First-principles data

Compound & System & Theory & Remark & Result \\
\hline
Si0.5Ge0.5(100)-(2×1), with one F on each dimer atom & etch step (*Ge)2(*SiF)GeF → the surface without it + GeF2(g) (GeF2 leaving, with its neighbour's F), 1.22 nm² cell & RPBE//r2SCAN+rVV10 & r2SCAN+rVV10 missed its lab check on barriers; for the first to leave a perfect terrace; one random arrangement of the alloy & activation barrier 3.77 eV; backward barrier from an intermediate 0.74 eV; maximum energy climb along the path through desorption, from any state to a later one 3.77 eV \\
a-HfO2 (6.7 OH/nm²) & reaction OH* + PhSH → SPh* + H2O (PhSH = benzenethiol), in-plane cell area 1.19 nm² & HSE06-D3(BJ)//r2SCAN+rVV10 & r2SCAN+rVV10 missed its lab check on barriers; an approximate top, which may be no true saddle; one patch of a glass that a learned potential made & activation barrier from the adsorbed state 0.09 eV; TS energy relative to separated reactants -1.17 eV \\
H-terminated Si0.25Ge0.75(001)-(2×1) apart from the reaction site, pseudomorphically strained to Si (−3.0%) & reaction Cl* + H* → HCl(g) (recombinative desorption) at the two atoms of one dimer (Si-Cl and Si-H), in-plane supercell area 2.36 nm² & RPBE//r2SCAN+rVV10 & r2SCAN+rVV10 missed its lab check on barriers; no saddle was found; one random arrangement of the alloy & activation barrier 2.38 eV \\
TiN(111) + 1 ML O (next-layer N sites) + 1/3 ML H (on O) & reaction O-H* + MoCl5 → O-MoCl4* + HCl, in-plane cell area 0.93 nm² & RPBE//r2SCAN+rVV10 & r2SCAN+rVV10 missed its lab check on barriers; includes a rearrangement of the surface; the saddle may be that of another motion & activation barrier from the adsorbed state 0.92 eV \\
(111)-oriented silicon in which every top surface atom carries one Br atom & etch step (*Si)3SiBr + H2O(g) → (*Si)2SiBr(OH) + *SiH (H2O breaking the Si-Si back bond), A_cell = 1.15 nm² & rev-vdW-DF2//r2SCAN+rVV10 & r2SCAN+rVV10 missed its lab check on barriers; a higher saddle may lie on the way & activation energy from the adsorbed state 2.60 eV; barrier height relative to the separated reactants 2.52 eV; Ea,rev 1.78 eV; overall energy barrier (largest rise from any state to a later one) 2.60 eV \\
clean molybdenum (110) surface & reaction C6H9* + H2 → hexyne + H* at a full inhibitor layer of 3-hexyne (bound by hexyne → C6H9* + ½ H2; 3.3 per nm²), in-plane cell area 1.54 nm² & r2SCAN+rVV10 & this method missed its lab check on layers' densities and losses; a lower path may exist; the reference surface relaxed to a lower form; the saddle covers only part of the step; the saddle may be that of another motion; the top comes before the co-reactant splits & activation barrier from the adsorbed state 0.67 eV; TS energy relative to separated reactants 0.50 eV \\
clean ruthenium (0001) surface & reaction Hf(OtBu)4 → Hf(OtBu)3* + OtBu* (Hf(OtBu)4 = tetrakis(tert-butoxo)hafnium), in-plane cell area 1.57 nm² & RPBE//r2SCAN+rVV10 & r2SCAN+rVV10 missed its lab check on barriers; a lower path may exist; crowded by its periodic images; the saddle may be that of another motion & activation barrier from the adsorbed state 0.38 eV; TS energy relative to separated reactants 2.40 eV \\
H-capped germanium (100)-(2×1) surface, one H on each atom of the dimers & reaction Ge-H* + BCl3 → Ge-Cl* + BHCl2, in-plane cell area 1.28 nm² & ωB97M-V//r2SCAN+rVV10 & r2SCAN+rVV10 missed its lab check on barriers & activation barrier from the adsorbed state 0.46 eV; TS energy relative to separated reactants 0.22 eV \\
hydroxylated α-Al2O3(0001) with 15.3 bridging OH/nm² & reaction O-H* + MoCl5 → O-MoCl4* + HCl (first ligand exchange), in-plane supercell area 1.37 nm² & r2SCAN+rVV10 & this method missed its lab check on barriers & activation barrier relative to an intermediate 0.58 eV; transition state energy with respect to the isolated reactants -1.16 eV; backward barrier from an intermediate 0.79 eV; overall barrier height, largest energy difference between any state and a later, higher one, counting desorption 0.77 eV \\
amorphous Si40O70 (SiOₓ, x = 1.75) & reaction Si-O + H2O → Si-OH + H-O of one molecule with one Si-O bond, for the bond with the lowest-energy transition state found & PBE0-D3(BJ) on r2SCAN+rVV10 geometries & barely checked against measurements; the glass is a bond-switching model; probably about 0.2 eV too low, to judge by coupled cluster on molecules & activation energy relative to the molecule's lowest-energy state next to the bond 0.84 eV \\
clean tungsten (110) surface & reaction Hf(OtBu)4 → C16H35HfO4* + H* (by C-H scission; Hf(OtBu)4 = tetrakis(tert-butoxo)hafnium), in-plane cell area 1.48 nm² & r2SCAN+rVV10 & this method missed its lab check on barriers & activation barrier from the adsorbed state 0.48 eV; TS energy relative to separated reactants -2.91 eV \\
GaAs(110), with one OH on each top Ga and one H on each top As & etch step *Ga + *OH + HF(g) + H2O(g) → *Ga-F + H2O(g) + H2O(g) (HF turning OH into H2O, with H2O as the proton's relay), 1.35 nm² slab cell & r2SCAN+rVV10 & not checked against measurements; the surface is metastable, as it has a lower form & activation energy from the adsorbed state 0.13 eV; TS energy relative to separated reactants -1.29 eV; backward barrier from the adsorbed product state 0.37 eV \\
amorphous Si3N4 with surface densities of 4.3 NH2 and 4.3 NH per nm² & reaction N-H* + HBpin → N-B(pin)* + H2 (HBpin = pinacolborane), in-plane cell area 1.16 nm² & ωB97M-V//r2SCAN+rVV10 & r2SCAN+rVV10 missed its lab check on barriers; its edge-sharing tetrahedra may be unusually reactive; one patch of a glass that a learned potential made; the slab has a lower form & activation barrier from the adsorbed state 1.24 eV; TS energy relative to separated reactants 0.25 eV \\
clean cobalt (0001) surface & reaction BuSH → SBu* + H* (by S-H scission; BuSH = butanethiol), in-plane cell area 0.84 nm² & RPBE//r2SCAN+rVV10 & r2SCAN+rVV10 missed its lab check on barriers & activation barrier from the adsorbed state 0.26 eV; TS energy relative to separated reactants 0.08 eV \\
α-quartz SiO2(0001) with 9.7 geminal silanols per nm² & etch step (*O)2SiF2 + H2S(g) → (*O)SiF2(SH) + *OH (H2S breaking the Si-O back bond), 1.44 nm² cell & HSE06-D3(BJ)//r2SCAN+rVV10 & r2SCAN+rVV10 missed its lab check on barriers; a higher saddle may lie on the way & activation energy from the adsorbed state 2.10 eV; barrier height relative to the separated reactants 1.58 eV; Ea,rev 1.19 eV \\
hydroxylated (-111) surface of monoclinic ZrO2, with 4.5 bridging OH groups per nm² & reaction C6H6N* + H2O → aniline + OH* at a full inhibitor layer of aniline (bound by aniline + OH* → C6H6N* + H2O; 2.3 per nm²), in-plane cell area 1.33 nm² & r2SCAN+rVV10 & this method missed its lab check on layers' densities and losses & activation barrier from the adsorbed state 0.35 eV; TS energy relative to separated reactants -0.65 eV; reaction energy before product desorption, relative to the separated reactants -1.17 eV; reaction energy from the separated reactants to the separated products 0.10 eV; byproduct desorption energy, E_des 1.26 eV \\
a-InGaZnO4 (6.9 OH/nm²) & reaction Ru(tmm)(CO)3 → Ru(tmm)(CO)2* + CO (Ru(tmm)(CO)3 = tricarbonyl(trimethylenemethane)ruthenium), in-plane cell area 1.16 nm² & ωB97M-V//r2SCAN+rVV10 & r2SCAN+rVV10 missed its lab check on barriers; one patch of a glass that a learned potential made; the slab has a lower form & activation barrier from the adsorbed state 1.39 eV; TS energy relative to separated reactants 0.58 eV \\
Rh(111) with 9.1×10¹⁴ cm⁻² F adsorbed on the terrace & etch step *RhF2 + *F → RhF3(g) (the Rh is an adatom, and takes F from the terrace), 0.99 nm² slab cell & rev-vdW-DF2//r2SCAN+rVV10 & not checked against measurements; a higher saddle may lie on the way; its electronic state is in doubt; r2SCAN+rVV10's magnetism here may be an artefact & activation barrier 0.10 eV; backward barrier from the adsorbed product state 0.07 eV \\
H-terminated 4H-SiC(0001) with bilayer steps & reaction Al(CH3)3(g) + H* → Al(CH3)2* + CH4(g) (exchange with a surface group; the two bonds swap partners) at a surface C atom at a step's edge, in-plane supercell area 2.62 nm² & ωB97M-V//r2SCAN+rVV10 & not checked against measurements & activation energy from the adsorbed state 2.04 eV; transition state energy with respect to the isolated reactants 1.51 eV; backward barrier from the adsorbed products 2.34 eV; overall barrier height, largest energy difference between any state and a later, higher one, counting desorption 2.04 eV \\
Si0.75Ge0.25 (001) 2x1, clean, fully strained to Si, in-plane strain −1.0% & reaction SiH3CH3(g) → SiH2CH3* + H* (dissociative adsorption) at the two atoms of one dimer (bare Si and bare Si), in-plane supercell area 2.36 nm² & HSE06-D3(BJ)//r2SCAN+rVV10 & r2SCAN+rVV10 missed its lab check on barriers; one random arrangement of the alloy & activation energy from the adsorbed state 0.46 eV; transition state energy with respect to the isolated reactants -0.33 eV; Ea,rev 2.03 eV; overall energy barrier (largest rise from any state to a later one) 0.46 eV \\
H-terminated Si(001)-(2×1) with one subsurface Ga atom directly below the reaction site & reaction H* + H* → H2(g) (recombinative desorption) at the two atoms of one dimer (Si-H and Si-H), in-plane supercell area 2.36 nm² & r2SCAN+rVV10 & this method missed its lab check on barriers & activation barrier 1.98 eV; backward barrier from the adsorbed products 0.58 eV \\
hydrogenated amorphous silicon, with 10% H (modelled as H12Si108) & reaction Si-Si + HF → Si-F + H-Si of one molecule with one Si-Si bond, at one 2.49 Å bond picked for a low transition state, with the attacked Si bonded to 4 Si, and the leaving Si to 4 Si at angles of 82°, 111° and 132° to the bond & rev-vdW-DF2 on r2SCAN+rVV10 geometries & barely checked against measurements; a learned potential made the glass; other bonds change too; probably about 0.2 eV too low, to judge by coupled cluster on molecules; the highest of 2 saddles & activation energy relative to the molecule's lowest-energy state next to the bond 0.68 eV \\
pristine GaN(10-10) & etch step *NH2 + *NH → *N + NH3(g) (NH3 forming from NH2 and a neighbouring NH; once the site has reacted with 3 HCl), A_cell = 0.99 nm² & RPBE//r2SCAN+rVV10 & not checked against measurements; the initial surface may have a lower form & energy barrier 2.92 eV; backward barrier from the surface-bound products 0.61 eV \\
hydrogenated amorphous silicon carbide (a-SiC:H, 42 at.% H, Si40C44H60 cell) & reaction Si-Si + H2 → Si-H + H-Si of one molecule with one Si-Si bond, at a 2.41 Å bond chosen as representative, where the Si under attack is bound to 3 C and 1 Si and the departing Si to 3 C and 1 Si, the latter's back bonds at 100°, 104° and 118° to the bond & PBE0-D3(BJ) on r2SCAN+rVV10 geometries & barely checked against measurements; the glass is a bond-switching model; other bonds change too; probably about 0.2 eV too low, to judge by coupled cluster on molecules; the highest of 4 saddles; the molecule is no longer intact at the start; the search may have missed a lower form & activation energy relative to the molecule's lowest-energy state next to the bond 2.39 eV \\
bare Cu(111) & reaction IMe → C5H7N2* + H* (by C-H scission; IMe = 1,3-dimethylimidazol-2-ylidene), 0.88 nm² cell & r2SCAN+rVV10 & this method missed its lab check on barriers & activation barrier from the adsorbed state 1.09 eV; TS energy relative to separated reactants -0.68 eV \\
a-Ta2O5 (4.7 OH/nm²) & reaction Hf(NO3)4 → Hf(NO3)3* + NO3* (with one of the surface's OH pulled off it and onto the Hf), in-plane cell area 1.27 nm² & r2SCAN+rVV10 & this method missed its lab check on barriers; one patch of a glass that a learned potential made; the slab has a lower form & activation barrier from the adsorbed state 1.48 eV; TS energy relative to separated reactants -1.01 eV \\
MgSiO3 in the amorphous state & reaction Si-O + NH3 → Si-NH2 + H-O of one molecule with one Si-O bond, 3-bond average, typical sites & rev-vdW-DF2 on r2SCAN+rVV10 geometries & barely checked against measurements; a learned potential made the glass; probably about 0.2 eV too low, to judge by coupled cluster on molecules; the search is unsure in glasses with a metal; at some sites the attacked bond doesn't fully break; includes the molecule's move from another atom, where it may react more easily & activation energy relative to the molecule's lowest-energy state next to the bond 2.23 eV \\
clean NiO(100) surface & etch step *OH + *OH → *O + H2O(g) (H2O forming from OH and a neighbouring OH; once the site has reacted with 2 HCl), 1.38 nm² slab cell & ωB97M-V//r2SCAN+rVV10 & not checked against measurements; no Hubbard U; the initial surface may have a lower form & activation barrier 2.10 eV; backward barrier from the adsorbed product state 0.66 eV \\